First-principles data

Q: What does r2SCAN meta-GGA give for an O-vacancy defect with NH added, near the a-Al2O3/a-SiO2 heterointerface (1.2 Å into the a-Al2O3 from interface 1) (remark: one site in one model; the glass itself may hold the carrier; the passivant doesn't stay bonded at the defect; the same calculation in HSE06 missed its lab check)?
A: The +2/0 CTL referenced to the VBM of amorphous Al2O3 is 0.37 eV.